Relaxed structures from a DFT study of these cases:
- Ti on Si's site with added H near the interface of nitrided SiO2 on the polar faces of 4H-SiC
- Ti on Si's site near the interface of nitrided SiO2 on the polar faces of 4H-SiC

They can include metastable forms and reference structures, such as a clean host or a free molecule. Learned potentials proposed many of the starting structures, and made any amorphous part.

A periodic cell (C83H4N13O62Si121Ti, charge -4, net moment 1 μB), relaxed in r2SCAN:
284
Lattice="11.0972 0 0 -0.4268 11.089 0 -0.4669 -0.38 26.8402" pbc="T T T"
C 7.986 0.697 0.536
C 2.01 2.061 0.717
C 3.283 7.292 0.705
C 0.201 7.95 0.696
C 10.114 2.951 0.798
C 6.336 6.522 0.766
N 5.393 9.559 0.847
N 4.991 1.393 0.899
C 1.212 5.056 0.86
N 8.361 8.797 0.889
N 2.445 10.251 0.934
N 10.539 10.968 0.893
N 7.076 3.608 0.959
N 4.182 4.292 0.968
N 9.248 5.829 0.991
Si 9.718 1.147 1.308
Si 5.019 7.858 1.287
Si 1.99 8.552 1.342
Si 10.037 9.29 1.305
Si 7.077 10.03 1.266
Si 1.568 0.32 1.376
Si 6.678 1.883 1.362
Si 3.748 2.591 1.363
Si 0.747 3.336 1.429
Si 8.764 4.131 1.441
Si 5.838 4.784 1.44
Si 2.936 5.525 1.436
Si 8.047 7.086 1.411
Si 4.153 10.769 1.376
Si -0.162 6.246 1.477
C 1.574 0.383 3.248
C 9.676 1.133 3.211
C 6.703 1.866 3.242
C 4.989 7.78 3.203
C 1.99 8.5 3.232
C 10.122 9.238 3.208
C 7.127 10.034 3.186
C 3.708 2.595 3.252
C 0.741 3.337 3.292
C 8.825 4.093 3.299
C 5.849 4.837 3.298
C 2.874 5.568 3.297
C -0.128 6.294 3.32
C 7.969 7.058 3.277
C 4.141 10.738 3.252
Si 8.839 10.483 3.848
Si 6.276 0.148 3.855
Si 3.285 0.87 3.883
Si 0.297 1.599 3.881
Si 8.4 2.361 3.871
Si 5.428 3.098 3.895
Si 2.454 3.833 3.913
Si 10.537 4.57 3.912
Si 7.553 5.331 3.915
Si 4.58 6.065 3.904
Si 1.584 6.791 3.897
Si 9.68 7.543 3.902
Si 6.706 8.304 3.864
Si 3.705 9.018 3.863
Si 0.72 9.746 3.872
C 6.289 0.143 5.769
C 3.299 0.877 5.779
C 0.308 1.612 5.772
C 8.418 2.358 5.769
C 5.441 3.099 5.78
C 2.453 3.837 5.794
C 10.552 4.574 5.792
C 7.561 5.33 5.8
C 4.584 6.069 5.795
C 1.593 6.791 5.793
C 9.693 7.538 5.788
C 6.701 8.288 5.774
C 3.719 9.007 5.771
C 0.734 9.738 5.769
C 8.845 10.486 5.752
Si 1.589 0.374 6.404
Si 9.694 1.121 6.384
Si 6.715 1.863 6.406
Si 3.738 2.603 6.403
Si 0.736 3.34 6.402
Si 8.837 4.088 6.399
Si 5.856 4.828 6.42
Si 2.878 5.565 6.419
Si -0.124 6.306 6.408
Si 7.984 7.055 6.418
Si 4.999 7.79 6.423
Si 2.012 8.514 6.42
Si 10.123 9.26 6.409
Si 7.138 10.005 6.407
Si 4.156 10.737 6.402
C 1.591 0.372 8.281
C 9.684 1.122 8.252
C 6.709 1.869 8.302
C 3.748 2.607 8.27
C 0.732 3.347 8.273
C 8.829 4.096 8.276
C 5.85 4.827 8.312
C 2.879 5.563 8.303
C -0.13 6.312 8.286
C 7.983 7.051 8.313
C 4.994 7.784 8.32
C 2.01 8.509 8.309
C 10.123 9.259 8.291
C 7.136 9.999 8.307
C 4.158 10.734 8.289
Si -0.133 -0.097 8.929
Si 7.991 0.638 8.936
Si 4.997 1.369 8.935
Si 2.043 2.102 8.889
Si 10.1 2.843 8.864
Si 7.134 3.596 8.933
Si 1.161 5.094 8.902
Si 9.27 5.811 8.932
Si 6.276 6.553 8.95
Si 4.146 4.322 8.956
Si 3.285 7.284 8.976
Si 0.297 8.031 8.954
Si 8.425 8.778 8.958
Si 5.426 9.506 8.957
Si 2.453 10.233 8.955
C 2.085 2.214 10.683
C 10.087 2.847 10.717
C 10.839 -0.113 10.757
C 7.965 0.647 10.837
C 4.99 1.368 10.839
C 7.138 3.6 10.834
C 1.153 5.122 10.77
C 9.27 5.804 10.837
C 6.28 6.548 10.848
C 2.54 10.144 10.793
C 4.168 4.333 10.872
C 3.278 7.256 10.88
C 0.279 8.011 10.855
C 8.426 8.764 10.852
C 5.441 9.487 10.865
Si 0.749 3.334 11.157
Si 9.703 1.142 11.421
Si 6.687 1.873 11.441
Si 8.869 4.066 11.431
Si 7.993 7.054 11.441
Si 3.69 2.597 11.457
Si 5.869 4.829 11.475
Si 2.848 5.54 11.487
Si -0.119 6.296 11.482
Si 4.979 7.755 11.49
Si 1.971 8.539 11.514
Si 10.169 9.32 11.506
Si 7.143 9.995 11.457
Si 4.136 10.72 11.467
Ti 1.571 0.378 11.668
H 0.753 9.869 12.245
C 0.738 3.291 12.896
C 9.728 1.165 13.343
C 6.682 1.882 13.324
C 7.994 7.044 13.32
C 3.686 2.598 13.411
C 8.902 4.05 13.36
C 5.905 4.826 13.401
C 2.83 5.488 13.436
C -0.13 6.253 13.448
C 4.976 7.719 13.428
C 1.994 8.439 13.433
C 10.068 9.289 13.443
C 7.11 10.011 13.359
C 4.122 10.71 13.399
C 1.579 0.458 13.877
Si 8.417 2.354 13.915
Si 2.213 3.733 13.903
Si -0.368 4.387 13.891
Si 7.659 5.32 13.926
Si 6.252 0.154 13.954
Si 0.359 1.834 14.005
Si 5.419 3.123 13.987
Si 4.553 5.962 14.046
Si 9.669 7.573 13.972
Si 6.702 8.261 13.973
Si 3.686 8.969 13.96
Si 0.719 9.755 14.038
Si 8.812 10.546 13.954
Si 3.317 0.885 14.121
Si 1.573 6.709 14.089
C 0.718 3.386 15.22
H 6.719 8.254 15.458
O 8.416 2.205 15.572
O 7.935 5.425 15.561
O 3.508 8.905 15.601
O 8.588 10.737 15.609
N 6.35 0.413 15.717
O 3.721 0.993 15.74
O 4.567 5.692 15.708
N 9.512 7.725 15.705
N 5.432 3.121 15.771
N 1.63 6.733 15.895
N 0.739 9.354 15.867
Si 7.969 0.763 16.187
Si 5.144 1.489 16.327
H 0.701 3.4 16.311
Si 2.13 8.391 16.293
Si 8.982 6.282 16.445
Si 5.018 4.499 16.721
Si -0.601 8.72 16.721
O 10.332 5.397 16.776
Si 0.604 6.211 17.194
O 7.966 0.888 17.779
O 3.911 3.928 17.825
O 6.1 5.164 17.756
O 8.221 6.742 17.777
O 0.016 7.625 17.783
O 2.603 8.344 17.838
O 9.753 9.631 17.862
O 5.018 1.561 17.962
Si 6.867 6.344 18.531
O 1.156 5.613 18.64
Si 4.026 2.594 18.745
O 5.959 7.681 18.693
O 0.292 0.627 18.807
O 2.556 1.945 18.934
Si 10.014 10.451 19.212
Si 7.64 0.396 19.264
Si 2.475 8.818 19.349
O 6.048 10.345 19.319
O 2.075 10.386 19.357
Si 1.739 0.713 19.534
Si 5.544 8.845 19.736
O 9.019 -0.223 19.802
O 7.411 5.822 19.961
Si 0.671 6.367 20.026
O 3.956 8.783 20.002
O 7.402 1.736 20.138
O 10.124 6.223 20.132
O 1.444 7.818 20.12
O 4.595 2.84 20.235
O -0.373 9.805 20.564
Si 8.788 5.527 20.761
O 8.91 3.896 20.861
O 1.431 0.863 21.136
O 6.241 8.456 21.136
Si 7.904 2.71 21.342
O 1.16 5.643 21.4
Si 5.109 2.624 21.747
Si 0.216 10.686 21.817
O 6.535 3.389 21.903
O 5.431 1.08 22.142
O 8.557 6.13 22.23
O 7.61 10.421 22.158
O 8.641 1.837 22.489
Si 6.61 9.209 22.502
O 10.528 0.072 22.75
O 3.969 3.12 22.76
O 1.27 9.927 22.785
Si 8.971 0.334 23.01
Si 1.261 5.788 23.006
O 5.306 9.818 23.225
O 2.302 6.941 23.437
O 7.329 8.158 23.448
Si 5.288 0.248 23.533
O 1.821 4.382 23.542
Si 7.716 6.601 23.509
O 6.381 5.699 23.661
O -0.133 6.123 23.731
O 3.724 0.24 23.853
Si 3.164 3.663 24.05
Si 2.038 10.378 24.155
O 8.624 0.002 24.563
O 4.566 7.314 24.612
O 6.165 0.868 24.752
O 4.187 4.683 24.768
Si 5.278 5.871 24.83
O 8.621 6.53 24.816
Si 2.976 7.53 24.784
O 2.585 9.074 24.9
O 1.497 0.145 25.1
O 2.622 2.529 25.053
Si 10.112 6.043 25.12
O -0.07 2.148 25.187
O 8.275 2.359 25.322
O 9.971 4.454 25.428
Si 7.617 0.858 25.543
Si 1.4 1.655 25.705
Si 9.73 2.903 25.84
O 2.529 6.714 26.107
O -0.294 7.147 26.108
O 6.104 5.902 26.195
H 0.796 4.684 26.61

A periodic cell (C83H4N13O62Si121Ti, charge -2, net moment 1 μB), relaxed in r2SCAN:
284
Lattice="11.0972 0 0 -0.4268 11.089 0 -0.4669 -0.38 26.8402" pbc="T T T"
C 7.986 0.705 0.537
C 2.023 2.064 0.71
C 3.285 7.294 0.695
C 0.207 7.954 0.686
C 10.126 2.946 0.792
C 6.338 6.523 0.756
N 5.002 1.383 0.911
C 1.214 5.063 0.857
N 8.373 8.791 0.88
N 5.403 9.569 0.858
N 2.448 10.254 0.933
N 10.542 10.975 0.888
N 7.091 3.615 0.959
N 4.191 4.29 0.964
N 9.25 5.831 0.995
Si 9.729 1.14 1.31
Si 6.678 1.907 1.348
Si 5.025 7.859 1.289
Si 1.993 8.556 1.336
Si 10.044 9.293 1.299
Si 7.101 10.011 1.258
Si 1.575 0.328 1.365
Si 3.757 2.593 1.363
Si 0.761 3.338 1.426
Si 8.773 4.143 1.43
Si 5.84 4.783 1.437
Si 2.943 5.521 1.429
Si 8.048 7.082 1.407
Si 4.138 10.764 1.364
Si -0.159 6.256 1.468
C 1.577 0.383 3.243
C 9.681 1.139 3.205
C 6.708 1.862 3.23
C 4.992 7.779 3.197
C 1.992 8.502 3.225
C 10.125 9.244 3.204
C 7.128 10.034 3.178
C 4.142 10.739 3.243
C 3.711 2.597 3.251
C 0.744 3.34 3.285
C 8.828 4.096 3.289
C 5.854 4.836 3.295
C 2.881 5.569 3.289
C -0.121 6.294 3.31
C 7.977 7.063 3.274
Si 8.836 10.492 3.848
Si 6.278 0.146 3.876
Si 3.286 0.874 3.891
Si 0.299 1.609 3.884
Si 8.404 2.361 3.885
Si 5.427 3.096 3.897
Si 2.453 3.835 3.915
Si 10.544 4.568 3.92
Si 7.554 5.335 3.923
Si 4.581 6.068 3.91
Si 1.59 6.791 3.91
Si 9.688 7.543 3.907
Si 6.698 8.304 3.866
Si 3.709 9.013 3.869
Si 0.721 9.744 3.877
C 8.837 10.487 5.745
C 6.282 0.145 5.769
C 3.292 0.879 5.775
C 0.3 1.613 5.765
C 8.409 2.362 5.767
C 5.435 3.101 5.776
C 2.447 3.84 5.789
C 10.544 4.577 5.789
C 7.555 5.333 5.797
C 4.578 6.07 5.792
C 1.587 6.794 5.792
C 9.687 7.541 5.784
C 6.694 8.29 5.768
C 3.712 9.01 5.767
C 0.728 9.741 5.764
Si 1.583 0.376 6.406
Si 9.687 1.122 6.386
Si 6.708 1.867 6.416
Si 3.732 2.605 6.407
Si 0.731 3.342 6.405
Si 8.831 4.092 6.407
Si 5.851 4.83 6.427
Si 2.873 5.567 6.426
Si -0.129 6.309 6.414
Si 7.979 7.058 6.425
Si 4.992 7.792 6.428
Si 2.007 8.517 6.427
Si 10.118 9.262 6.413
Si 7.132 10.007 6.413
Si 4.147 10.738 6.41
C 9.68 1.123 8.245
C 1.586 0.373 8.274
C 6.706 1.87 8.299
C 3.743 2.609 8.266
C 0.728 3.348 8.266
C 8.824 4.098 8.273
C 5.846 4.829 8.309
C 2.875 5.564 8.299
C -0.135 6.314 8.282
C 7.98 7.054 8.31
C 4.99 7.785 8.315
C 2.005 8.512 8.307
C 10.119 9.261 8.287
C 7.132 10.001 8.302
C 4.152 10.736 8.288
Si -0.135 -0.094 8.927
Si 7.988 0.639 8.938
Si 4.993 1.371 8.938
Si 2.038 2.102 8.888
Si 10.095 2.845 8.863
Si 7.129 3.598 8.938
Si 1.157 5.096 8.903
Si 9.266 5.813 8.936
Si 4.141 4.324 8.96
Si 6.272 6.555 8.954
Si 3.281 7.286 8.979
Si 0.292 8.031 8.957
Si 8.422 8.78 8.962
Si 5.422 9.506 8.959
Si 2.447 10.236 8.957
C 2.077 2.198 10.681
C 10.082 2.848 10.711
C 10.848 -0.104 10.753
C 7.965 0.647 10.835
C 4.988 1.37 10.835
C 7.135 3.601 10.831
C 1.15 5.12 10.765
C 9.265 5.805 10.835
C 6.277 6.549 10.845
C 0.274 8.007 10.849
C 8.426 8.77 10.85
C 2.533 10.153 10.794
C 4.162 4.333 10.868
C 3.274 7.26 10.878
C 5.437 9.487 10.861
Si 0.745 3.331 11.153
Si 9.701 1.147 11.421
Si 6.685 1.875 11.444
Si 8.865 4.068 11.433
Si 7.991 7.057 11.444
Si 3.685 2.597 11.457
Si 5.865 4.83 11.479
Si 2.844 5.54 11.49
Si -0.123 6.292 11.485
Si 4.976 7.755 11.495
Si 1.962 8.539 11.516
Si 10.174 9.321 11.51
Si 7.139 9.995 11.461
Si 4.138 10.723 11.467
Ti 1.565 0.361 11.681
H 0.738 9.855 12.218
C 0.735 3.292 12.889
C 9.728 1.166 13.341
C 6.68 1.883 13.32
C 7.991 7.045 13.317
C 3.682 2.597 13.405
C 8.898 4.05 13.355
C 5.901 4.827 13.398
C 2.826 5.488 13.434
C -0.133 6.252 13.446
C 4.971 7.72 13.425
C 1.985 8.443 13.428
C 10.068 9.29 13.443
C 7.106 10.011 13.357
C 4.117 10.713 13.391
C 1.576 0.448 13.853
Si 8.413 2.355 13.918
Si 2.208 3.732 13.898
Si -0.372 4.386 13.89
Si 7.656 5.321 13.929
Si 6.25 0.157 13.956
Si 0.356 1.838 13.997
Si 5.417 3.124 13.99
Si 4.549 5.962 14.05
Si 9.664 7.572 13.977
Si 6.698 8.262 13.976
Si 3.68 8.969 13.96
Si 8.807 10.546 13.957
Si 3.319 0.888 14.124
Si 1.569 6.71 14.093
Si 0.713 9.743 14.071
C 0.712 3.371 15.214
H 6.714 8.255 15.46
O 8.413 2.202 15.57
O 7.936 5.424 15.557
O 3.501 8.911 15.596
O 8.583 10.739 15.606
N 6.343 0.414 15.713
O 3.712 0.99 15.735
O 4.562 5.689 15.705
N 9.507 7.726 15.704
N 5.422 3.12 15.767
N 1.631 6.735 15.89
N 0.736 9.352 15.87
Si 7.963 0.762 16.192
Si 5.137 1.488 16.33
H 0.694 3.379 16.303
Si 2.132 8.389 16.302
Si 8.983 6.277 16.447
Si 5.015 4.5 16.727
Si -0.609 8.717 16.728
O 10.339 5.394 16.758
Si 0.606 6.207 17.193
O 7.959 0.886 17.781
O 3.907 3.928 17.823
O 6.102 5.163 17.753
O 8.227 6.732 17.78
O 0.017 7.622 17.779
O 2.606 8.34 17.841
O 9.75 9.632 17.863
O 5.01 1.56 17.961
Si 6.87 6.339 18.535
O 1.16 5.609 18.634
Si 4.021 2.596 18.748
O 5.965 7.678 18.693
O 0.293 0.623 18.816
O 2.555 1.944 18.944
Si 10.012 10.449 19.216
Si 7.638 0.392 19.269
O 6.046 10.342 19.324
Si 2.479 8.814 19.354
O 2.075 10.381 19.359
Si 1.741 0.708 19.54
Si 5.545 8.841 19.736
O 9.018 -0.226 19.807
O 7.415 5.817 19.965
Si 0.679 6.36 20.023
O 3.958 8.777 20.007
O 7.403 1.732 20.147
O 10.134 6.216 20.135
O 1.447 7.811 20.122
O 4.601 2.845 20.234
O -0.378 9.796 20.568
Si 8.795 5.523 20.757
O 8.919 3.892 20.867
O 1.437 0.849 21.146
O 6.241 8.451 21.139
Si 7.912 2.708 21.343
O 1.176 5.632 21.397
Si 5.117 2.626 21.741
Si 0.216 10.674 21.816
O 6.543 3.384 21.914
O 5.424 1.078 22.142
O 8.571 6.129 22.232
O 7.607 10.423 22.166
O 8.648 1.838 22.5
Si 6.61 9.207 22.499
O 10.536 0.063 22.762
O 3.982 3.123 22.765
O 1.264 9.91 22.793
Si 8.979 0.332 23.002
Si 1.28 5.781 22.995
O 5.309 9.814 23.236
O 2.33 6.926 23.437
Si 5.281 0.242 23.523
Si 7.724 6.607 23.498
O 7.33 8.161 23.454
O 1.825 4.378 23.559
O 6.391 5.703 23.664
O -0.111 6.13 23.731
O 3.721 0.229 23.867
Si 3.178 3.666 24.046
Si 2.035 10.364 24.153
O 8.632 0.013 24.568
O 4.58 7.322 24.659
O 6.15 0.869 24.757
O 4.194 4.686 24.782
Si 5.289 5.87 24.827
O 8.628 6.537 24.814
Si 2.984 7.526 24.782
O 2.571 9.063 24.92
O 1.501 0.138 25.113
O 2.644 2.532 25.065
Si 10.12 6.053 25.099
O -0.057 2.161 25.198
O 8.271 2.367 25.335
O 9.976 4.467 25.446
Si 7.606 0.864 25.514
Si 1.418 1.655 25.685
Si 9.732 2.911 25.821
O 2.533 6.706 26.111
O -0.288 7.151 26.11
O 6.122 5.888 26.199
H 0.795 4.69 26.608

A periodic cell (C83H4N13O62Si121Ti, charge +1), relaxed in r2SCAN:
284
Lattice="11.0972 0 0 -0.4268 11.089 0 -0.4669 -0.38 26.8402" pbc="T T T"
C 7.979 0.711 0.537
C 2.016 2.067 0.714
C 3.278 7.298 0.69
C 0.201 7.96 0.681
C 10.12 2.949 0.79
C 6.334 6.527 0.751
N 4.995 1.387 0.917
C 1.207 5.068 0.859
N 8.366 8.798 0.883
N 5.396 9.577 0.862
N 2.441 10.261 0.939
N 10.535 10.982 0.894
N 7.084 3.619 0.963
N 4.183 4.295 0.97
N 9.242 5.836 1.002
Si 7.094 10.019 1.244
Si 9.72 1.146 1.299
Si 6.672 1.912 1.337
Si 5.019 7.864 1.272
Si 1.986 8.562 1.324
Si 10.038 9.3 1.285
Si 1.567 0.334 1.353
Si 3.747 2.598 1.353
Si 0.754 3.342 1.417
Si 8.767 4.147 1.417
Si 5.832 4.788 1.425
Si 2.935 5.526 1.419
Si 8.04 7.088 1.396
Si 4.13 10.769 1.352
Si -0.166 6.261 1.456
C 1.568 0.388 3.246
C 9.673 1.145 3.207
C 6.7 1.867 3.232
C 4.984 7.785 3.194
C 1.983 8.509 3.226
C 10.116 9.25 3.205
C 7.118 10.04 3.179
C 4.132 10.744 3.245
C 3.703 2.602 3.254
C 0.735 3.346 3.287
C 8.819 4.101 3.288
C 5.846 4.841 3.294
C 2.873 5.576 3.29
C -0.128 6.3 3.31
C 7.97 7.069 3.273
Si 8.826 10.498 3.833
Si 6.267 0.152 3.867
Si 3.277 0.88 3.881
Si 0.29 1.616 3.872
Si 8.395 2.366 3.873
Si 5.419 3.102 3.883
Si 2.444 3.842 3.9
Si 10.534 4.575 3.906
Si 7.546 5.341 3.909
Si 4.574 6.075 3.896
Si 1.581 6.798 3.898
Si 9.679 7.549 3.892
Si 6.689 8.309 3.851
Si 3.701 9.017 3.855
Si 0.712 9.749 3.864
C 8.823 10.491 5.746
C 6.265 0.15 5.777
C 3.28 0.885 5.782
C 0.288 1.62 5.769
C 8.398 2.366 5.77
C 5.427 3.108 5.774
C 2.438 3.848 5.787
C 10.533 4.586 5.787
C 7.545 5.339 5.795
C 4.57 6.077 5.79
C 1.577 6.803 5.795
C 9.675 7.547 5.782
C 6.683 8.294 5.767
C 3.7 9.016 5.771
C 0.716 9.748 5.77
Si 1.57 0.383 6.382
Si 9.672 1.125 6.367
Si 6.696 1.873 6.4
Si 3.726 2.616 6.382
Si 0.719 3.356 6.377
Si 8.819 4.099 6.389
Si 5.842 4.838 6.409
Si 2.867 5.576 6.405
Si -0.141 6.318 6.395
Si 7.967 7.062 6.406
Si 4.984 7.797 6.411
Si 1.997 8.525 6.411
Si 10.103 9.265 6.389
Si 7.117 10.009 6.396
Si 4.131 10.741 6.401
C 9.665 1.124 8.249
C 1.568 0.386 8.29
C 6.693 1.876 8.299
C 3.74 2.623 8.261
C 0.714 3.366 8.258
C 8.814 4.103 8.269
C 5.839 4.836 8.306
C 2.869 5.576 8.294
C -0.146 6.326 8.28
C 7.969 7.057 8.308
C 4.981 7.791 8.315
C 1.994 8.525 8.323
C 10.103 9.263 8.287
C 7.115 10.004 8.302
C 4.13 10.74 8.312
Si 2.032 2.137 8.812
Si 10.079 2.853 8.84
Si 10.933 -0.1 8.88
Si 7.968 0.641 8.92
Si 4.987 1.38 8.928
Si 7.12 3.605 8.925
Si 4.139 4.341 8.939
Si 1.151 5.118 8.874
Si 9.255 5.818 8.921
Si 6.263 6.559 8.941
Si 0.28 8.035 8.941
Si 8.4 8.78 8.936
Si 5.41 9.507 8.95
Si 2.426 10.244 8.943
Si 3.279 7.293 8.958
C 2.081 2.235 10.639
C 10.078 2.848 10.698
C 1.152 5.142 10.747
C 10.855 -0.12 10.758
C 7.958 0.643 10.828
C 4.984 1.376 10.839
C 7.129 3.605 10.828
C 9.262 5.809 10.832
C 6.268 6.555 10.845
C 8.403 8.776 10.844
C 4.153 4.345 10.863
C 3.272 7.277 10.877
C 0.27 8.027 10.863
C 5.409 9.494 10.864
C 2.444 10.212 10.871
Si 0.716 3.386 11.117
Ti 1.508 0.528 11.375
Si 9.668 1.159 11.412
Si 6.69 1.885 11.446
Si 8.854 4.073 11.425
Si 7.979 7.047 11.444
Si 3.725 2.622 11.466
Si 5.866 4.835 11.48
Si 2.841 5.547 11.492
Si -0.135 6.289 11.487
Si 4.98 7.758 11.506
Si 1.97 8.49 11.511
Si 10.105 9.268 11.482
Si 7.117 10.003 11.465
Si 4.146 10.741 11.492
C 0.764 3.278 12.848
H 1.692 10.895 12.924
C 9.741 1.147 13.32
C 6.695 1.877 13.322
C 8.908 4.036 13.347
C 7.998 7.046 13.314
C 3.695 2.587 13.402
C 5.909 4.826 13.395
C 2.827 5.485 13.434
C -0.124 6.228 13.448
C 4.968 7.717 13.434
C 1.963 8.469 13.413
C 10.128 9.295 13.415
C 7.122 10.001 13.358
C 4.144 10.71 13.408
C 1.652 0.344 13.783
Si 0.345 1.821 13.9
Si 8.421 2.348 13.929
Si 2.227 3.718 13.89
Si -0.372 4.356 13.88
Si 7.665 5.316 13.932
Si 6.283 0.155 13.981
Si 5.45 3.128 14.013
Si 9.673 7.553 13.983
Si 6.702 8.253 13.991
Si 3.687 8.964 13.976
Si 8.817 10.533 13.96
Si 4.557 5.953 14.067
Si 1.569 6.697 14.11
Si 3.42 0.899 14.164
Si 0.697 9.638 14.225
C 0.745 3.263 15.179
O 7.952 5.41 15.546
H 6.719 8.252 15.472
O 8.451 2.181 15.566
O 3.474 8.913 15.598
O 8.613 10.73 15.597
N 6.368 0.415 15.722
O 4.553 5.672 15.705
N 9.51 7.724 15.697
O 3.731 0.996 15.761
N 5.441 3.119 15.771
N 1.635 6.73 15.891
N 0.733 9.338 15.933
Si 7.993 0.75 16.221
H 0.718 3.228 16.267
Si 5.172 1.495 16.37
Si 8.997 6.257 16.449
Si 2.151 8.353 16.362
O 10.37 5.373 16.695
Si 5.025 4.501 16.755
Si 10.454 8.694 16.782
Si 0.614 6.179 17.216
O 6.122 5.178 17.74
O 7.982 0.874 17.796
O 3.916 3.912 17.822
O 8.254 6.714 17.776
O 0.013 7.592 17.782
O 2.63 8.294 17.874
O 9.726 9.615 17.887
O 5.042 1.569 17.981
O 1.166 5.585 18.638
Si 6.892 6.343 18.553
O 5.998 7.688 18.684
O 0.322 0.584 18.795
Si 4.03 2.592 18.779
O 2.576 1.911 18.927
Si 10.024 10.442 19.247
Si 7.65 0.397 19.303
O 6.064 10.342 19.326
O 2.098 10.351 19.349
Si 2.504 8.79 19.398
Si 1.762 0.679 19.545
O 9.038 -0.209 19.828
Si 5.577 8.837 19.752
O 7.437 5.809 19.965
O 3.989 8.755 20.021
O 10.151 6.198 20.136
Si 0.693 6.328 20.054
O 1.46 7.781 20.128
O 7.411 1.745 20.151
O 4.602 2.861 20.252
O -0.361 9.777 20.576
Si 8.81 5.519 20.78
O 8.929 3.893 20.888
O 1.453 0.827 21.141
O 6.282 8.442 21.141
Si 7.918 2.712 21.365
O 1.196 5.598 21.413
Si 5.121 2.634 21.765
Si 0.228 10.661 21.831
O 6.548 3.388 21.927
O 5.421 1.081 22.143
O 8.578 6.152 22.237
O 7.607 10.43 22.173
O 8.655 1.838 22.513
Si 6.618 9.208 22.51
O 10.543 0.06 22.761
O 3.982 3.13 22.78
O 1.272 9.896 22.804
Si 8.988 0.331 23.009
Si 1.292 5.77 23.014
O 5.3 9.807 23.218
O 2.345 6.92 23.439
Si 5.276 0.235 23.518
Si 7.726 6.618 23.506
O 7.332 8.172 23.478
O 1.825 4.374 23.599
O 6.393 5.71 23.664
O -0.104 6.134 23.732
O 3.72 0.224 23.875
Si 3.187 3.665 24.069
Si 2.038 10.357 24.165
O 8.646 0.015 24.578
O 4.585 7.323 24.695
O 6.149 0.856 24.756
O 4.204 4.683 24.806
Si 5.296 5.869 24.83
O 8.629 6.537 24.824
Si 2.987 7.524 24.786
O 2.57 9.058 24.941
O 1.5 0.131 25.125
O 2.657 2.526 25.089
Si 10.122 6.057 25.093
O -0.057 2.163 25.201
O 8.263 2.374 25.341
Si 7.604 0.867 25.5
O 9.98 4.474 25.458
Si 1.417 1.653 25.678
Si 9.729 2.916 25.809
O 2.52 6.7 26.116
O -0.288 7.153 26.114
O 6.138 5.881 26.204
H 0.787 4.693 26.609
